crystal  symmetry  case  method  calculated VBM–CBM gap [eV]  experiment
CsRbLiRhBr6  P3m1  -1.5% biaxial strain in the (11-20) plane  mBEEF  2.09  -
rutile GeO2  P42/mnm  -1.5% biaxial strain in the (110) plane  optB88-vdW  0.93  unstrained GeO2 (rutile, P42/mnm): optical gap = 5.35 eV (direct-allowed transition)